Computed values

TaNb3Mo2C3 [#156] | LDA | N(E) within ~0.2 eV of EF: 0.410 states/eV per atom
Hf4NbN5 [R-3m] | PBE | N(E) within ~0.2 eV of EF: 0.322 states/eV per atom
CsSrAl7Ge [#99] | PBEsol (remark: doubtful) | N(E) within ~0.2 eV of EF: 0.308 states/eV per atom
TiW2NbSi4 [#25] | PBEsol | N(E) within ~0.2 eV of EF: 0.471 states/eV per atom
Fe2As [#129], non-spin-polarized | SCAN | N(E) within ~0.2 eV of EF: 1.974 states/eV per atom
PdPtAsI, atomically thin sheet, -1% in-plane biaxial strain | PBE | N(E) within ~0.2 eV of EF: 0.428 states/eV per atom
Ga2Cu [#164] | RPBE | N(E) within ~0.2 eV of EF: 0.284 states/eV per atom | mean carrier speed at the Fermi energy: 10.51 10⁵ m/s
rocksalt TaC | LDA | N(E) within ~0.2 eV of EF: 0.301 states/eV per atom | mean carrier speed at the Fermi energy: 9.840 10⁵ m/s
FeCo2CSn [#123] | PBEsol | N(E) within ~0.2 eV of EF: 0.844 states/eV per atom | degree of spin polarisation around EF: 0.39 % | max. atomic spin moment ms: 1.156 μ_B
TiMoN2 [#164] | PBEsol (remark: doubtful) | N(E) within ~0.2 eV of EF: 0.261 states/eV per atom
β-TaRu | PBEsol | N(E) within ~0.2 eV of EF: 1.539 states/eV per atom | mean carrier speed at the Fermi energy: 3.473 10⁵ m/s
HfTaSi4 [#38] | r2SCAN | N(E) within ~0.2 eV of EF: 0.406 states/eV per atom
FeCoNi2 [#51] | PBEsol | N(E) within ~0.2 eV of EF: 0.713 states/eV per atom | degree of spin polarisation around EF: -56.00 % | max. atomic spin moment ms: 2.723 μ_B
RuMn [Pm-3m] | LDA | N(E) within ~0.2 eV of EF: 0.729 states/eV per atom | mean carrier speed at the Fermi energy: 4.540 10⁵ m/s | degree of spin polarisation around EF: 65.36 % | max. atomic spin moment ms: 2.853 μ_B
SiSn [#160] | PBE | N(E) within ~0.2 eV of EF: 0.173 states/eV per atom
InBi [#71] | revPBE | N(E) within ~0.2 eV of EF: 0.437 states/eV per atom | mean carrier speed at the Fermi energy: 11.60 10⁵ m/s